DFT results

1. Th2N2Te (space group I4/mmm): HSE03 calculated direct band gap 2.207 eV
2. PtAgCuAl (space group Pmmm): EAM (force field) (remark: doubtful: it relaxed to a cell whose proportions differ from the given one's by over 8%) isotropic shear modulus μ (Hill approximation) 52.48 GPa, polycrystalline Young's modulus (Hill) 140.2 GPa, VRH Poisson's ratio 0.336, polycrystalline longitudinal sound velocity 4.357 km s⁻¹, vt (polycrystal) 2.167 km s⁻¹, θD from the mean sound velocity 296.1 K
3. Co2Ni2Al3 (space group R-3m): MEAM (force field) cell volume per atom 12.9 A^3/atom
4. MoCoCdAl9 (space group P-6m2): GGA-PBE (remark: doubtful: the average over energy may be far from the value at the Fermi level itself, and can even change the other way) density of states within about 0.4 eV of the Fermi energy 0.476 states/eV per atom
5. HfPtSe10, two-dimensional (2D) nanosheet: GGA-PBE density of states within about 0.2 eV of the Fermi energy 0.353 states/eV per atom
6. CdZnSn2O6 (space group R3), [11-20] axis strained uniaxially by -1.5%: PET-OMAD-S (machine-learned potential) strain-induced change in total energy 1.412 meV/atom, stress along the uniaxial loading direction (positive for tension) -2.445 GPa
7. NaLiI2O6 (space group Pc): GGA-PBEsol a-axis length 5.538 Å, unit-cell parameter b 10.28 Å, unit cell dimension c 7.835 Å, D_calc 3.748 g/cm^3, mean distance to the closest neighbouring atom 1.876 Å, ∠(a, c) of the conventional cell 131.0 degrees
8. HfSnSe4, two-dimensional (2D) nanosheet, constrained to the HfSnS4 lattice: r²SCAN (remark: without LO-TO splitting) top zone-centre optical mode 260 cm^-1
9. TiSiC2 (space group Cm): GGA-PBE calculated direct band gap 0.920 eV
10. O3-NaScO2, +4.5% biaxial strain in (0001), no Poisson relaxation: rev-vdW-DF2 strain-induced change in total energy 45.39 meV/atom, mean in-plane normal stress in the tension-positive convention 12.60 GPa
11. K2Ca2Cl5Br (space group Cmmm): GGA-PBEsol electron band mass 0.44 mₑ
12. zinc-blende indium monophosphide (space group F-43m): GGA-PBEsol (remark: doubtful) εs 15.3 [experiment: static permittivity 12.4 (cubic)]
13. IrCo2 (space group P-3m1), at a pressure of 20 GPa: GGA-PBEsol (remark: not the ground state) density of states within about 0.2 eV of the Fermi energy 1.301 states/eV per atom, average Fermi velocity 3.282 10⁵ m/s, spin polarization around the Fermi energy -11.97 %, maximum local spin moment 1.442 μB
14. ScIn2BN4 (space group P3m1): MACE-MPA-0 (machine-learned potential) cell volume per atom 13.3 A^3/atom
15. MgCdZn2O4 (space group R3m), +0.75% (0001) biaxial strain: GGA-PBE calculated band gap Eg 0.54 eV
16. Ba2ZrHfO6 (space group P4/mmm): WC electron band mass 0.48 mₑ
17. cubic spinel cadmium indium oxide, +2.4% (001) biaxial strain: GGA-PBE strain-induced change in total energy 6.442 meV/atom, mean in-plane normal stress in the tension-positive convention 3.055 GPa
18. Fe5Pt3Ni2 (space group P4/mmm), [100] axis strained uniaxially by +1.5%: PET-OMat-S (machine-learned potential) cell volume per atom 13.0 A^3/atom
19. CdZnSSe (space group P3m1), [0001] axis strained uniaxially by -2.4%: PET-OMat-S (machine-learned potential) wavenumber of the lowest-lying optical phonon at the Brillouin zone centre (negative if imaginary) 45.24 cm^-1
20. Sc2InN3 (space group I4/mmm), [110] axis strained uniaxially by -0.75%: r²SCAN strain-induced change in total energy 0.701 meV/atom, stress along the uniaxial loading direction (positive for tension) -2.306 GPa
21. Mn6InZnN2 (space group P4/mmm), constrained to the Mn6AgZnN2 lattice: LDA density of states within about 0.2 eV of the Fermi energy 0.937 states/eV per atom, spin polarization around the Fermi energy -13.79 %
22. Mo2GaC MAX phase: rVV10 calculated band gap Eg 0.00 eV [experiment: band gap 0 eV (MAX phase, a metal, no gap)]
23. ilmenite-type manganese metastannate: LDA+U maximum local spin moment 4.609 μB
24. W3Ag (space group Cmmm), at a pressure of 4.5 GPa: r²SCAN a-axis length 3.180 Å, unit-cell parameter b 4.396 Å, unit cell dimension c 9.127 Å, D_calc 17.17 g/cm^3, mean distance to the closest neighbouring atom 2.712 Å
25. TaW3S7Se (space group P3m1), +3% biaxial strain in (0001), no Poisson relaxation: GFN1-xTB (tight binding) density of states within about 0.4 eV of the Fermi energy 0.244 states/eV per atom, strain-induced change in total energy 20.67 meV/atom, mean in-plane normal stress in the tension-positive convention 6.046 GPa
26. ScGe2SbTe5 (space group P3m1): r2SCAN+rVV10 mh* (harmonic average over directions) 0.119 mₑ
27. Ta3V8W (space group R3m): GGA-PBE heat of formation -0.11 eV/atom
28. ordered NaBr0.75Cl0.25 (space group Pm-3m), at a pressure of 1 GPa: GW (G0W0@PBEsol) calculated band gap Eg 7.06 eV
29. Ca2MgZn3O6 (space group R3), -2% (0001) biaxial strain: GGA-PBEsol electron band mass 0.26 mₑ
30. Pd5Co3Ni2 (space group Cmmm): GGA-PBEsol calculated band gap Eg 0.00 eV
31. CuNi2O3 (space group C2/m): GGA-PBEsol heat of formation -0.62 eV/atom
32. HfZr5N6 (space group C2/m): GGA-PBE calculated band gap Eg 0.00 eV